SCAN run on B2TaNbO8 [I-4m2] (remark: doubtful: it includes the strain energy of another functional's geometry) finished: energy of mixing ΔE_mix (reference states: BNbO₄ and BTaO₄, both in space group I41/amd) = 0.020 meV/atom